{"compound": "YSc₂SnC", "space_group": "P4/mmm", "method": "MACE-MPA-0 (machine-learned potential)", "formation energy [eV atom⁻¹]": -0.75}
{"compound": "YGa₁₂", "space_group": "Fm3̄m", "method": "GGA-PBEsol", "formation energy [eV atom⁻¹]": 0.08}
{"compound": "Sr₃Mg₂Ag₂Sb₄", "space_group": "P3̄m1", "method": "GGA-PBEsol", "formation energy [eV atom⁻¹]": -0.76}
{"compound": "Ga₂Ge₂Te₇", "space_group": "C2/m", "method": "GGA-PBEsol", "formation energy [eV atom⁻¹]": 0.09}
{"compound": "Mg₂Pb₃S₄Se", "space_group": "Imm2", "method": "PET-OMAD-S (machine-learned potential)", "formation energy [eV atom⁻¹]": -0.69}
{"compound": "C₃H₃BrN₂O₃", "space_group": "P2₁/m", "method": "r2SCAN+D3(BJ)", "formation energy [eV atom⁻¹]": -0.12}
{"compound": "Ag₃CuY₄Te₈", "space_group": "P4̄", "method": "r²SCAN", "formation energy [eV atom⁻¹]": -0.89}
{"compound": "Ag₂NiAl₄", "space_group": "R3̄m", "method": "HSE", "formation energy [eV atom⁻¹]": -0.15}
{"compound": "Al₂Ge₂TeSe", "space_group": "P2/m", "method": "rev-vdW-DF2", "formation energy [eV atom⁻¹]": -0.39}
{"compound": "Sc₂YAlO₆", "space_group": "R3̄", "method": "GGA-PBEsol", "formation energy [eV atom⁻¹]": -3.40}
{"compound": "CdZn5S4Te2", "space_group": "R3", "method": "r2SCAN-L", "formation energy [eV atom⁻¹]": -0.76}
{"compound": "YSi₃", "space_group": "I4/mmm", "method": "TM", "remark": "doubtful: it includes the strain energy of another functional's geometry", "formation energy [eV atom⁻¹]": -0.52}
{"compound": "AgRhSe₂", "space_group": "R3̄m", "method": "r²SCAN", "formation energy [eV atom⁻¹]": -0.30}
{"compound": "ZnFe₂Se₄", "space_group": "C2/m", "method": "HSE", "remark": "doubtful", "formation energy [eV atom⁻¹]": -0.39}
{"compound": "KSiN₅O₂", "space_group": "P2₁/c", "method": "GGA-PBEsol", "formation energy [eV atom⁻¹]": -0.42}
{"compound": "K₄MgAsP", "space_group": "R3m", "method": "GGA-PBEsol", "formation energy [eV atom⁻¹]": -0.36}
{"compound": "Mg₂Sc₂O₅", "space_group": "P6₃/mmc", "method": "SevenNet-l3i5 (machine-learned potential)", "formation energy [eV atom⁻¹]": -3.06}
{"compound": "Mn₃Co₂IrSi₆", "space_group": "C2/m", "method": "r2SCAN+rVV10", "formation energy [eV atom⁻¹]": -0.36}
{"compound": "Sr₃NbN₃", "space_group": "Cmcm", "method": "HSE", "formation energy [eV atom⁻¹]": -0.95}
{"compound": "SnTaSTe3", "space_group": "P3m1", "method": "PET-OMAD-S (machine-learned potential)", "remark": "doubtful: it includes the strain energy of another functional's geometry", "formation energy [eV atom⁻¹]": -0.28}
{"compound": "Ge2SnCl7F", "space_group": "Cm", "method": "r2SCAN+rVV10", "formation energy [eV atom⁻¹]": -1.18}
{"compound": "Pb₃ZnTaNbO₉", "space_group": "P3m1", "method": "LAK", "remark": "doubtful: it includes the strain energy of another functional's geometry", "formation energy [eV atom⁻¹]": -2.28}
{"compound": "WTaRe2Te8", "space_group": "Imm2", "method": "SG4", "remark": "doubtful: it includes the strain energy of another functional's geometry", "formation energy [eV atom⁻¹]": -0.03}
{"compound": "HfTi3Si2C6", "space_group": "P3m1", "method": "PET-MAD-S 1.6 (machine-learned potential)", "formation energy [eV atom⁻¹]": -0.27}